Cohesive energy: theory against experiment

### Be(OH)2 (P212121)
| source | value | notes |
|---|---|---|
| DFT (PBE) | 4.62 eV/atom | calculated |
| DFT (r2SCAN) | 4.66 eV/atom | calculated |
| r2SCAN+rVV10 | 4.71 eV/atom | calculated |
| expt. | 517.98 kcal/mol, or 4.4924 eV per atom | single crystal, atomization enthalpy at 298.15 K |

### CdI2 (P-3m1)
| source | value | notes |
|---|---|---|
| DFT (PBE) | 1.72 eV/atom | calculated |
| expt. | 126 kcal/mol, or 1.821 eV per atom | CdI2 type |

### rhombohedral CrBr3
| source | value | notes |
|---|---|---|
| DFT (r2SCAN) | 2.96 eV/atom | calculated |
| r2SCAN+rVV10 | 3.13 eV/atom | calculated |
| expt. | 2.94 eV per atom | heats of formation |

### TeBr4 (C2/c)
| source | value | notes |
|---|---|---|
| r2SCAN+rVV10 | 2.08 eV/atom | calculated |
| expt. | 1.76 eV per atom | heats of formation |

### alpha-CoI2
| source | value | notes |
|---|---|---|
| r2SCAN+rVV10 | 2.88 eV/atom | calculated |
| DFT (r2SCAN) | 2.66 eV/atom | calculated |
| expt. | 2.52 eV per atom | heats of formation |

### antifluorite Be2C
| source | value | notes |
|---|---|---|
| DFT (r2SCAN) | 5.36 eV/atom | calculated |
| DFT (PBE) | 5.34 eV/atom | calculated |
| the RPA on formation and cohesion (on r2SCAN's orbitals) | 4.86 eV/atom | calculated |
| the RPA on formation and cohesion (on PBEsol's orbitals) | 4.8 eV/atom | calculated |
| diffusion Monte Carlo, on the r2SCAN structure | 5.06 eV/atom | calculated |
| expt. | 5.12 eV per atom | cubic, atomization energy from thermochemical data at 298 K |

### magnesite (MgCO3) (R-3c)
| source | value | notes |
|---|---|---|
| DFT (r2SCAN) | 5.78 eV/atom | calculated |
| AFQMC on cohesion (with the RPA's size correction) | 5.71 eV/atom | calculated |
| DFT (PBE) | 5.78 eV/atom | calculated |
| RPA, on the r2SCAN structure | 5.41 eV/atom | calculated |
| r2SCAN+rVV10 | 5.87 eV/atom | calculated |
| expt. | 2707.7 kJ/mol, or 5.6127 eV per atom | 298 K |
| expt. | 5.648 eV per atom | - |
| expt. | 2725 kJ/mol, or 5.649 eV per atom | standard enthalpy of atomisation |

### α-LiAlH4 (P21/c)
| source | value | notes |
|---|---|---|
| r2SCAN+rVV10 | 2.65 eV/atom | calculated |
| DFT (r2SCAN) | 2.62 eV/atom | calculated |
| the RPA on formation and cohesion (on PBE's orbitals) | 2.57 eV/atom | calculated |
| expt. | 1472.7 kJ/mol, or 2.5439 eV per atom | 298.15 K, atomisation enthalpy at 298 K |